Calculated properties

tetragonal ordered CdS0.25Se0.75 (P-4m2) by Stillinger-Weber (force field) => atomic volume 27 Å³ per atom
Ni2AuZn3 (P4/mmm), on the lattice of Ni2AuCu3 by OFR2 => theoretical bandgap 0.0 eV
tetragonal Zr2AgAl (P4/mmm), +1.5% uniaxial strain along [110] by MS-B86bl (remark: doubtful: the average over energy may be far from the value at the Fermi level itself, and can even change the other way) => DOS within ~0.2 eV of EF 0.802 states/eV per atom
rhombohedral CaLa2TiO6 (R3) by PBE0 => theoretical minimum direct band gap 6.079 eV
tetragonal Ba2CoAgC (P4/mmm), at 6 GPa by MACE-MPA-0 (machine-learned potential) => atomic volume 23 Å³ per atom
tetragonal MoPd6Zn (P4/mmm) by r²SCAN => formation energy from the elements -0.2 eV/atom
orthorhombic ordered Zr0.75Hf0.25N (Pmm2) by PBEsol => bulk modulus 268 GPa
monoclinic magnesium telluride (MgTe) (Cm) by r²SCAN => average electronic part of the relative permittivity 4.951, mean long-wavelength refractive index 2.225
tetragonal Ir5Al4Ge (P4/mmm), +2% uniaxial strain along [110] by r²SCAN => frequency of the lowest Γ-point optical mode (negative values denote imaginary frequencies) 16.18 cm-1
trigonal MnPt3Ga2 (P-3m1) by r²SCAN (remark: not the ground state; without LO-TO splitting) => highest-frequency Γ mode without LO–TO splitting 218 cm-1
tetragonal BaAg2Ga2 (I4/mmm) by r²SCAN => atomic volume 23 Å³ per atom
tetragonal Ca4AsTe2Cl (I4/mmm) by PET-MAD-S 1.6 (machine-learned potential) => atomic volume 30 Å³ per atom